Calculated properties

monoclinic hafnium oxide (#14), C$_{\mathrm{O}}$–Ta$_{\mathrm{Hf}}$ center, charge +2, spin 1/2, on the O site with 3 Hf at a mean 2.08 Å, about C1 symmetry, nucleus: Ta with 6 O at 1.98 to 2.19 Å and 1 C at 2.05 Å, part of the defect, 2.05 Å from the atom with the most spin | r²SCAN on HSE06 geometries (remark: transition-metal guests' couplings missed their lab check; the orbital term is left out, and may be large; the isotropic part lacks core polarization; in a test radical the isotropic part was over 25% off the all-electron value) | axial ¹⁸¹Ta hyperfine coupling b (A∥ = a + 2b) -6.25 MHz
monoclinic zirconia, Si$_{\mathrm{Zr}}$–Ta$_{\mathrm{Zr}}$ center, charge 0, spin 1/2, about C1 symmetry, nucleus: Ta with 7 O at 1.95 to 2.27 Å, part of the defect, 3.74 Å from the atom with the most spin | PBEsol on HSE06 geometries (remark: transition-metal guests' couplings missed their lab check; this charge is never the stable one; the isotropic part lacks core polarization) | axial ¹⁸¹Ta hyperfine coupling b (A∥ = a + 2b) -1.61 MHz
wurtzite aluminum nitride (#186), Ta$_{\mathrm{Al}}$, charge 0, spin 1, about C3v symmetry, nucleus: Ta with 5 N at 2.04 to 2.65 Å, part of the defect and with the most spin | DD-PBE0 on HSE06 geometries (remark: transition-metal guests' couplings missed their lab check; the orbital term is left out, and may be large; the isotropic part lacks core polarization) | axial ¹⁸¹Ta hyperfine coupling b (A∥ = a + 2b) 25.1 MHz
ordered Hf$_{0.5}$Zr$_{0.5}$O$_2$ (#7), Mg$_{\mathrm{Hf}}$–Ta$_{\mathrm{Hf}}$ center, polar orthorhombic phase, Hf and Zr in alternate (001) planes, charge -2, spin 1/2, about C1 symmetry, nucleus: Ta with 7 O at 2.01 to 2.31 Å, part of the defect and with the most spin | DD-PBE0 on HSE06 geometries (remark: transition-metal guests' couplings missed their lab check; the orbital term is left out, and may be large; the isotropic part lacks core polarization) | axial ¹⁸¹Ta hyperfine coupling b (A∥ = a + 2b) -74.8 MHz